Calculated properties

crystal; symmetry; case; theory; remark; result
Ga2AsSb; P-4m2; +0.75% biaxial strain in the (001) plane; DFT-PBEsol; -; "E(ε) − E(0) 0.735 meV per atom; mean biaxial stress (tension positive) 0.700 GPa"
tetragonal TaAs; I41md; uniaxial strain ∥ [001]: +1%; SOGGA11; -; "E(ε) − E(0) 0.950 meV per atom; uniaxial stress (tension positive) 1.778 GPa"
orthorhombic TaNb5As2P4; Imm2; -2% biaxial strain parallel to (001); DFT-r2SCAN; -; "E(ε) − E(0) 15.76 meV per atom; mean biaxial stress (tension positive) -7.605 GPa"
Cs2NaInI4; P2/m; +2% biaxial strain in the (001) plane; DFT (LDA); -; "E(ε) − E(0) 1.518 meV per atom; mean biaxial stress (tension positive) 0.276 GPa"
orthorhombic Pb2MgSSe2; Imm2; uniaxial strain ∥ [100]: -0.75%; DFT-PBEsol; -; "E(ε) − E(0) 0.314 meV per atom; uniaxial stress (tension positive) -0.540 GPa"
LiO; P42/mnm; -0.8% uniaxial strain along [100]; DFT-PBEsol; -; "E(ε) − E(0) -0.002 meV per atom; uniaxial stress (tension positive) 0.035 GPa"
VRuCoSi3; R3m; +2% biaxial strain in the (0001) plane, other dimensions held; SevenNet-0 (machine-learned potential); -; "E(ε) − E(0) 12.27 meV per atom; mean biaxial stress (tension positive) 6.476 GPa"
monoclinic Cd3ZnSe3Te; Pm; (010) in-plane biaxial strain of -2.4%, no out-of-plane cell relaxation; DFT-r2SCAN; -; "E(ε) − E(0) 12.41 meV per atom; mean biaxial stress (tension positive) -3.022 GPa"
monoclinic ordered PbS0.25Te0.75; C2/m; uniaxial [010] strain of +1.5%, laterally clamped; DFT-r2SCAN; -; "E(ε) − E(0) 1.752 meV per atom; uniaxial stress (tension positive) 1.132 GPa"
rhombohedral Cs3PS3; R3m; uniaxial strain ∥ [1-100]: -1.5%; DFT-r2SCAN; -; "E(ε) − E(0) 0.380 meV per atom; uniaxial stress (tension positive) -0.239 GPa"
L12 FePt3; Pm-3m; (001) in-plane biaxial strain of +1.6%, no out-of-plane cell relaxation; PET-OMat-S (machine-learned potential); not the ground state; "E(ε) − E(0) 10.50 meV per atom; mean biaxial stress (tension positive) 6.946 GPa"
CoAu2CuSn2; Immm; +1.5% uniaxial strain along [100], other dimensions held; DFT-HSE06; "not the ground state; doubtful"; "E(ε) − E(0) 1.720 meV per atom; uniaxial stress (tension positive) 1.833 GPa"
cubic AlN; Fm-3m; +1% biaxial strain parallel to (001); MEAM (force field); -; "E(ε) − E(0) 2.665 meV per atom; mean biaxial stress (tension positive) 4.838 GPa"
tetragonal scheelite BiVO4; -; +1% biaxial strain parallel to (001); SG4; -; "E(ε) − E(0) 1.512 meV per atom; mean biaxial stress (tension positive) 2.124 GPa"
BaS2; I4/mcm; +1% biaxial strain in the (001) plane; DFT-PBEsol; -; "E(ε) − E(0) 1.411 meV per atom; mean biaxial stress (tension positive) 0.897 GPa"
monoclinic MgAg2Al2; C2/m; +3.6% biaxial strain parallel to (001); DFT-PBEsol; doubtful; E(ε) − E(0) 12.77 meV per atom
AgCNS; Pnnm; +0.75% biaxial strain in the (001) plane; DFT-r2SCAN; -; "E(ε) − E(0) 0.218 meV per atom; mean biaxial stress (tension positive) 0.232 GPa"
Heusler TiCo2Al; Fm-3m; +1% uniaxial strain along [110]; SevenNet-l3i5 (machine-learned potential); -; "E(ε) − E(0) 0.501 meV per atom; uniaxial stress (tension positive) 1.308 GPa"
θ-Al2O3; C2/m; -1% uniaxial strain along [010]; DFT-r2SCAN; -; "E(ε) − E(0) 1.112 meV per atom; uniaxial stress (tension positive) -3.838 GPa"
Ni2Ga2Sn; P-3m1; -1.5% biaxial strain in the (0001) plane; HSE03; doubtful; E(ε) − E(0) 5.090 meV per atom
3R-GaSe; -; uniaxial strain ∥ [1-100]: +2.4%; r2SCAN+D3(BJ); -; "E(ε) − E(0) 4.060 meV per atom; uniaxial stress (tension positive) 2.227 GPa"
monoclinic Cu2Al2S3Te; C2; +2.25% biaxial strain parallel to (100); DFT (LDA); -; "E(ε) − E(0) 5.335 meV per atom; mean biaxial stress (tension positive) 1.891 GPa"
GaAs; -; +2% biaxial strain parallel to (110); GFN1-xTB (tight binding); -; "E(ε) − E(0) 6.568 meV per atom; mean biaxial stress (tension positive) 2.137 GPa"
hexagonal PbTe; P63/mmc; uniaxial strain ∥ [11-20]: +0.8%; GAM; -; "E(ε) − E(0) 0.213 meV per atom; uniaxial stress (tension positive) 0.259 GPa"
D022 NbNi3; -; uniaxial strain ∥ [110]: +0.5%; PET-OMat-S (machine-learned potential); -; "E(ε) − E(0) 0.227 meV per atom; uniaxial stress (tension positive) 1.171 GPa"
rhombohedral ordered Cd0.4Hg0.6Te; R3m; -1% biaxial strain parallel to (0001); N12; -; "E(ε) − E(0) 1.825 meV per atom; mean biaxial stress (tension positive) -0.738 GPa"
rutile-type ZrO2; -; +3% biaxial strain parallel to (001); DFT-PBEsol; -; "E(ε) − E(0) 22.27 meV per atom; mean biaxial stress (tension positive) 9.264 GPa"
rhombohedral InAlPAs; R3m; (0001) in-plane biaxial strain of +3%, no out-of-plane cell relaxation; GFN1-xTB (tight binding); -; "E(ε) − E(0) 18.93 meV per atom; mean biaxial stress (tension positive) 4.007 GPa"
ZnSe; -; uniaxial strain ∥ [110]: +0.5%; PET-OMat-S (machine-learned potential); -; "E(ε) − E(0) 0.129 meV per atom; uniaxial stress (tension positive) 0.364 GPa"
wurtzite AlAs; P63mc; -3.6% uniaxial strain along [0001], other dimensions held; DFT-PBEsol; -; "E(ε) − E(0) 14.27 meV per atom; uniaxial stress (tension positive) -5.599 GPa"
alpha-Ti; -; +1% biaxial strain parallel to (10-10); GFN1-xTB (tight binding); -; "E(ε) − E(0) 3.794 meV per atom; mean biaxial stress (tension positive) 2.311 GPa"
triclinic AlPS3Se; P1; (001) in-plane biaxial strain of +1.6%, no out-of-plane cell relaxation; DFT-PBEsol; -; "E(ε) − E(0) 1.568 meV per atom; mean biaxial stress (tension positive) 0.658 GPa"